- heavily vanadium-doped silicon (Fd-3m, 3.12% of sites substituted, 1.5×10²¹ cm⁻³), periodic array of neutral dopants, at the undoped r2SCAN lattice, no spin-orbit coupling: DFT-r2SCAN (remark: not checked against measurements; its carriers are neither clearly free nor bound; the valence band edge is ill-defined) mean energy of the minority-spin V d level in the conduction band (above the valence band edge) 2.35 eV, bottom of the minority-spin V d level in the conduction band (above the valence band edge) 1.36 eV, top of the minority-spin V d level in the conduction band (above the valence band edge) 3.65 eV, filling of the minority-spin V d level in the conduction band 0.0 %, share on V of the minority-spin V d level in the conduction band 43 %